{"compound": "ordered Ga₀.₇₅Al₀.₂₅Sb", "space_group": "#215", "system": "neutral missing antimony atom (v_{Sb}), Sb-rich", "method": "r2SCAN+rVV10", "defect formation energy without geometry optimisation [eV]": 3.98}
{"compound": "Bi₂GeTe₄", "space_group": "#166", "system": "neutral missing tellurium atom (v_{Te}), site 6c at 0 0 0.13, Te-rich", "method": "r2SCAN+rVV10", "defect formation energy without geometry optimisation [eV]": 1.85, "change in net magnetic moment [μ_B]": 0.0}
{"compound": "vanadium selenide V₂Se₉", "space_group": "#15", "system": "neutral missing selenium atom (Va_{Se}), site 8f at 0.06 0.15 0.96, Se-rich", "method": "r2SCAN+rVV10", "defect formation energy without geometry optimisation [eV]": 1.46, "change in net magnetic moment [μ_B]": 0.0}
{"compound": "X2-Y2SiO5", "space_group": "C2/c", "system": "neutral Y vacancy, site 8f at 0.04 0.24 0.47, Y-rich", "method": "r²SCAN", "defect formation energy without geometry optimisation [eV]": 16.50, "change in net magnetic moment [μ_B]": 1}
{"compound": "Zn3V2O8", "space_group": "Cmce", "system": "neutral V vacancy, V-rich", "method": "r²SCAN", "defect formation energy without geometry optimisation [eV]": 16.42, "change in net magnetic moment [μ_B]": 1}
{"compound": "iron tantalum telluride FeTaTe₃", "space_group": "#11", "system": "neutral missing tellurium atom (v_{Te}), site 2e at 0.79 0.25 0.0, Te-rich", "method": "r2SCAN+rVV10", "defect formation energy without geometry optimisation [eV]": 2.86}
{"compound": "ferrite (Fe)", "system": "neutral iron vacancy (v_{Fe}), Fe-rich", "method": "r²SCAN", "defect formation energy without geometry optimisation [eV]": 2.66, "change in net magnetic moment [μ_B]": -1.5}
{"compound": "calcium palladium germanide CaPd₂Ge₂", "space_group": "#139", "system": "neutral missing palladium atom (v_{Pd}), Pd-rich", "method": "r²SCAN", "defect formation energy without geometry optimisation [eV]": 1.64, "change in net magnetic moment [μ_B]": 0.0}
{"compound": "YPt2B", "space_group": "P6222", "system": "neutral B vacancy, B-rich", "method": "r²SCAN", "defect formation energy without geometry optimisation [eV]": 1.75, "change in net magnetic moment [μ_B]": 0.0}
{"compound": "spinel Ga₂O₄Zn", "space_group": "#227", "system": "neutral missing zinc atom (v_{Zn}), Zn-rich", "method": "r²SCAN", "defect formation energy without geometry optimisation [eV]": 7.72, "change in net magnetic moment [μ_B]": 2}
{"compound": "CaFe2O4-type BaLa₂O₄", "system": "neutral missing oxygen atom (v_{O}), site 4c at 0.37 0.25 0.52, O-rich", "method": "r²SCAN", "defect formation energy without geometry optimisation [eV]": 6.89, "change in net magnetic moment [μ_B]": 0.0}
{"compound": "intermetallic TaPt₃", "space_group": "#59", "system": "neutral missing tantalum atom (v_{Ta}), Ta-rich", "method": "r²SCAN", "defect formation energy without geometry optimisation [eV]": 4.15, "change in net magnetic moment [μ_B]": 0.0}
{"compound": "calcium nickel silicide CaNi₂Si", "space_group": "#194", "system": "neutral missing calcium atom (v_{Ca}), Ca-rich", "method": "r²SCAN", "defect formation energy without geometry optimisation [eV]": 3.34, "change in net magnetic moment [μ_B]": 0.0}
{"compound": "YNi2B2C", "space_group": "I4/mmm", "system": "neutral B vacancy, B-rich", "method": "r²SCAN", "defect formation energy without geometry optimisation [eV]": 2.32, "change in net magnetic moment [μ_B]": 0.0}
{"compound": "Zr2Ge", "space_group": "P-62m", "system": "neutral Ge vacancy, site 1a at 0 0 0, Ge-rich", "method": "r²SCAN", "defect formation energy without geometry optimisation [eV]": 4.53, "change in net magnetic moment [μ_B]": 0.0}
{"compound": "ordered In₀.₈Ga₀.₂", "space_group": "#125", "system": "neutral missing gallium atom (v_{Ga}), Ga-rich", "method": "r²SCAN", "defect formation energy without geometry optimisation [eV]": 0.57}